According to DFT (r2SCAN), Fe2Co13 [P-1, #2] has a bulk modulus K of 205 GPa.

At the r²SCAN+rVV10 level, Cs3Ca2F7 [I4/mmm, #139] shows a bulk modulus K of 47 GPa.

According to DFT (r2SCAN), La2Ga6Al [P-3m1] has a bulk modulus K of 74 GPa.

At the DFT (r2SCAN) level, Ca3Ga3Si2 [Cmcm, #63] shows a bulk modulus K of 54 GPa.

According to DFT (r2SCAN), Ag2In2SiS6 [Cc] has a bulk modulus K of 38 GPa.

At the DFT (r2SCAN) level, KNaMg3O4 [P-1, #2] shows a bulk modulus K of 82 GPa.

At the DFT (r2SCAN) level, Ba3WN4 [Pbca, #61] shows a bulk modulus K of 49 GPa.

At the r²SCAN+D4 level, Bi4Se3S3 [Pmc21, #26] shows a bulk modulus K of 33 GPa.

At the r²SCAN+rVV10 level, AgCuZnSnTe4 [I-4, #82] shows a bulk modulus K of 51 GPa.

At the DFT (r2SCAN) level, Zn7Ta8VO28 [P1] shows a bulk modulus K of 124 GPa.

According to r²SCAN+rVV10, Sb2TeSe2 [R3m, #160] has a bulk modulus K of 34 GPa.

According to r²SCAN+rVV10, Ba3In2O6 [I4/mmm, #139] has a bulk modulus K of 104 GPa.